DFT results

NH2- and NH-covered beta-phase Si3N4(0001) (6.0 and 6.0 per nm², respectively), C atom (in C5H13O2Si; bonded to 2 H and 2 C) of the adsorbed product of the step N-H* + Si(nPr)(OMe)3 → N-Si(nPr)(OMe)2* + MeOH, adsorbate coverage of 0.67 per nm² | PBEsol ΔSCF on r²SCAN+rVV10 geometries (remark: its lab check passed, but had no case like this; the product may have lower forms) | core-level C 1s binding energy (from the vacuum level of the adsorbate-free surface, calibrated to one measured line) 289.26 eV
Cu2O(100) with a bridging OH density of 5.6 nm⁻², as a model of the native oxide on Cu, trimethoxy(propyl)silane adsorbed, 1.43 nm² periodic slab model | rev-vdW-DF2//r²SCAN+rVV10 (remark: not checked against measurements) | molecular adsorption energy (negative if bound) -0.92 eV
bare Cu(111), C atom (bonded to H and 2 C, and to Cu of the surface; one of 2 alike) of intact adsorbed benzaldehyde, coverage 1.14 per nm² | r²SCAN ΔSCF on r²SCAN+rVV10 geometries (remark: not checked against measurements) | core-level C 1s binding-energy shift (relative to C bonded to H and 2 C in gaseous benzaldehyde, 1.38 and 1.39 Å from its heavy neighbours, after adding the adsorbate-free surface's work function) -1.41 eV | initial-state part of the C 1s shift (relative to C bonded to H and 2 C in gaseous benzaldehyde, 1.38 and 1.39 Å from its heavy neighbours, after adding the adsorbate-free surface's work function) 1.45 eV | final-state (screening) part of the C 1s shift (relative to C bonded to H and 2 C in gaseous benzaldehyde, 1.38 and 1.39 Å from its heavy neighbours, after adding the adsorbate-free surface's work function) -2.86 eV
α-quartz GeO2 (P3121, trigonal), missing germanium atom paired with a substitutional fluorine impurity at the oxygen site, lowest-energy structure taken separately for each charge | r²SCAN (remark: not checked against measurements) | lowest principal value of the elastic dipole (positive if it expands the crystal) (charge -1, Fermi level at the valence band top) -10.2 eV | middle principal value of the elastic dipole (positive if it expands the crystal) (charge -1, Fermi level at the valence band top) -1.3 eV | highest principal value of the elastic dipole (positive if it expands the crystal) (charge -1, Fermi level at the valence band top) 2.7 eV
reaction cyclo[CH(SiCl2)CHCHCHCH]* → (Cp)* + SiCl2* on Si-terminated NiSi2(111) | harmonic transition-state theory on optB88-vdW//rev-vdW-DF2 (remark: the same calculation in rev-vdW-DF2 missed its lab check on barriers; a much lower path may exist) | log10 of the forward rate constant in s⁻¹ (200 °C) -1.9 | log10 of the forward rate constant in s⁻¹ (300 °C) 0.9 | log10 of the forward rate constant in s⁻¹ (400 °C) 2.9 | log10 of the backward rate constant in s⁻¹ (300 °C, per site at unit coverages) 4.5
rutile TiO2–SnO2 with (110) superlattice ordering, 2:2 cation layers per repeat, no external stress | r²SCAN+rVV10 (remark: not checked against measurements) | energy relative to 0.5 rutile TiO2 + 0.5 rutile SnO2 91.1 meV per formula unit
polar o-ZrO2 co-doped on the cation sublattice with Sr (3.12%) and Ta (6.25%), unstressed, one Zr29Ta2SrO64 special quasi-random structure, single-domain, long axis labelled 1, positive 3 along the polarization relative to the fluorite parent phase | HSE06 (remark: not checked against measurements) | piezoelectric constant e33 -1.44 C/m² | piezoelectric constant e31 -2.27 C/m² | piezoelectric constant e32 -1.80 C/m² | piezoelectric constant e15 -0.32 C/m² | piezoelectric constant e24 0.70 C/m²
ferroelectric orthorhombic HfO2, oxygen divacancy, charge +1, spin 1/2, on the O site with 3 Hf at a mean 2.10 Å and the O site with 4 Hf at a mean 2.18 Å, about C1 symmetry, nucleus: O with 3 Hf at 2.05 to 2.16 Å, 2.11 Å from the atom with the most spin | r²SCAN on HSE06 geometries (remark: the electron may be partly the host's own) | quadrupole coupling eQVzz/h of ¹⁷O 0.83 MHz | net spin on the atom (in its Voronoi cell) 0.042 electrons
SiMe2(NMe2)2 adsorbed on bare TiN(100), coverage 0.86 per nm², intact | r²SCAN+rVV10 | net Bader charge on the adsorbate -0.07 e | work function change on adsorption -0.96 eV
amorphous InGaO_x (In/Ga = 3/1), In atom (bonded to 6 O; 3.63 Å from the defect) at an O vacancy holding one H (charge +1; as H on metal; the missing O was bonded to 2 In and 2 Ga; nearest metals Ga at 2.0 Å, In at 2.1 Å, Ga at 2.3 Å, In at 2.7 Å and Ga at 3.3 Å) | LAK on r²SCAN geometries (remark: such values missed their lab check, which had only other elements; a learned potential made the glass) | quadrupole coupling C_Q of ¹¹⁵In -96 MHz
elementary step CH2NC(CH3)NC* + * → CHNC(CH3)NC* + H* on Ni(111) | rev-vdW-DF2 | C-H distance in the transition state (breaking bond) 1.64 Å | magnitude of the transition state's imaginary frequency (rigid slab) 861 cm-1 | net Bader charge on the adsorbate in the transition state -0.80 e | zero-point correction to the forward barrier -0.15 eV
methylated amorphous SiO2 with 2.8 Si-CH3/nm² and 1.4 OH/nm² (model of SiOCH), inhibitor layer of acetylacetone (enol) (bound by Hacac + OH* → C5H7O2* + H2O), 1.45 nm² periodic slab model | rev-vdW-DF2//r²SCAN+rVV10 (remark: r2SCAN+rVV10 missed its lab check on layers' densities and losses; another form might fill its gaps; one patch of a glass that a learned potential made; the slab may have a lower form; this layer may not form) | saturation coverage (until sites run out or further molecules gain over 0.8 eV less than the first) 0.7 molecules per nm²
CHOH on Al/Rh-terminated RhAl(110) | rev-vdW-DF2 | net Bader charge on the adsorbate 0.01 e | work function change on adsorption (one adsorbate per 1.01 nm²) -0.21 eV | highest harmonic wavenumber of the adsorbate 3132 cm-1
amorphous In-Ga-Zn-O (In:Ga:Zn = 10:1:1), O atom (bonded to 2 In and 1 Zn at 1.94 to 2.14 Å), undefected host, quenched structure no. 4 | r²SCAN (remark: such values missed their lab check; a learned potential made the glass) | quadrupole coupling C_Q of ¹⁷O 4.07 MHz | field-gradient asymmetry η 0.42
ZnInGaO4 (R3m, rhombohedral), substitutional lanthanum impurity at the zinc site, ordered cell, defect charge +1, defect density 1e20 cm⁻³, scattering by free carriers not included | HSE06 (partly with r²SCAN force constants) + T-matrix and Boltzmann transport (remark: the same calculation in r2SCAN missed its lab check on dopants that give free carriers; the defect's scattering is probably a little low; the real, disordered material conducts heat much less well) | lattice thermal conductivity at 300 K (perpendicular to c) 16.8 W/(m K) | lattice thermal conductivity at 300 K (along c) 12.0 W/(m K)
amorphous In-Ga-Zn-O (In:Ga:Zn = 4:1:1), In atom (neighbours O at 2.09, 2.10, 2.16, 2.17 and 2.18 Å; nearest metal Zn at 2.94 Å; 3.63 Å from the defect) at interstitial H (charge 0; as H on metal; nearest metals Zn at 1.7 Å, In at 2.5 Å, In at 2.7 Å, Zn at 2.9 Å and In at 3.1 Å) | HSE06 on r²SCAN geometries (remark: a learned potential made the glass; the structure isn't a minimum in HSE06; this method's Ga and In couplings were 30 to 70% too small in two measured radicals; the isotropic part lacks core polarization; this form is never the stable one in HSE06) | isotropic ¹¹⁵In hyperfine coupling -32.9 MHz | principal ¹¹⁵In hyperfine value (smallest in size) -32.2 MHz | principal ¹¹⁵In hyperfine value (middle in size) -33.0 MHz | principal ¹¹⁵In hyperfine value (largest in size) -33.5 MHz
amorphous In-Ga-Zn oxide (In:Ga:Zn = 3:1:2), O atom (bonded to 3 In and 1 Zn; 2.76 Å from the defect) at an O vacancy holding one H (charge +1; as H on metal; the missing O was bonded to 3 In and 1 Zn; nearest metals Zn at 1.8 Å, In at 2.1 Å, In at 2.5 Å, In at 2.6 Å and Zn at 3.6 Å) | LAK on r²SCAN geometries (remark: such values missed their lab check; a learned potential made the glass; the sign means little, as η is near 1) | quadrupole coupling C_Q of ¹⁷O 1.62 MHz
elementary step cyclo[C(CHCH3)CHCH(O)CHCH]* + O* -> cyclo[C(CCH3)CHCH(O)CHCH]* + OH* on the Ru(10-11) surface | optB88-vdW//rev-vdW-DF2 (remark: not checked against measurements) | reaction energy (each species adsorbed separately) 0.42 eV
bare Mo(110) surface, bis(tert-butylimido)bis(dimethylamido)molybdenum adsorbed on a full inhibitor layer of butanethiol (bound by BuSH → C4H9S* + ½ H2; 5.9 per nm²), 1.54 nm² supercell, gas pressure 10 Pa | transition-state theory on optB88-vdW//r²SCAN+rVV10 (remark: not checked against measurements; with estimated vibrations) | log10 of the equilibrium fractional coverage by the intact molecule, ignoring reactions (250 °C) -7.9
isolated neutral He–Cu diatomic system, zero of energy at infinitely separated atoms, lowest electronic state obtained | scalar-relativistic Hartree-Fock (remark: not checked against measurements) | interaction energy (0.05 Å apart) 11415.3 eV | interaction energy (0.07 Å apart) 7173.6 eV | interaction energy (0.1 Å apart) 4215.2 eV | interaction energy (0.125 Å apart) 2953.9 eV | interaction energy (0.15 Å apart) 2167.7 eV | interaction energy (0.2 Å apart) 1257.4 eV
buckled-dimer p(2×2) phase of the clean (100) face of silicon, reaction Si2H6 → SiH3* + SiH3*, 1.18 nm² supercell, gas pressure 10 Pa | transition-state theory on rev-vdW-DF2//r²SCAN+rVV10 (remark: this method missed its lab check on sticking probabilities; a lower path may exist; an approximate top, which may be no true saddle) | log10 of the rate constant of the reaction from the adsorbed state in s⁻¹ (250 °C) 6.5
gas-phase dissociation SnMe2Br → SnMe2 + Br | ωB97M-V//ωB97X-D3(BJ) (remark: not checked against measurements) | bond dissociation energy at 0 K 2.39 eV
cubic InAs (F-43m, cubic), substitutional carbon impurity at the arsenic site, -1 charge state, 1 × 10²⁰ defects per cm³, excluding phonon scattering by free carriers | PBEsol (partly with r²SCAN force constants) + T-matrix and Boltzmann transport (remark: the same calculation in r2SCAN missed its lab check on dopants that give free carriers; the defect's scattering is probably a little low; the host's gap nearly or wholly closes in this functional) | mean phonon-defect scattering rate (0.5 THz) 0.052 ns⁻¹ | mean phonon-defect scattering rate (1 THz) 2.2 ns⁻¹ | mean phonon-defect scattering rate (1.5 THz) 43 ns⁻¹ | mean phonon-defect scattering rate (2 THz) 69 ns⁻¹
the gas-phase reaction FeCpCl(CO)2 → FeCl(CO)2 + Cp | a collision-limit estimate on CCSD(T)//PBE0-D3(BJ) (remark: not checked against measurements; a ground state's spin is unsure; a large T1 diagnostic) | log10 of an upper bound on the high-pressure rate constant in s⁻¹ (200 °C) -15.6 | log10 of an upper bound on the high-pressure rate constant in s⁻¹ (300 °C) -9.0 | log10 of an upper bound on the high-pressure rate constant in s⁻¹ (400 °C) -4.5